First-principles data

[r²SCAN+rVV10] pristine Mo(110), surface Mo atom (bonded to 10 Mo, and to S of the adsorbate; level with the adsorbate-free surface's top heavy atom; one of 3 alike) beside reacted H2S (split into S (on Mo) and 2 × H (on Mo)), θ = 0.89 nm⁻² (remark: other products may be lower): min. Mo-Mo bond distance = 2.66 Å, d_max(Mo–Mo) = 3.30 Å, substrate–adsorbate bond distance d(Mo–S) = 2.39 Å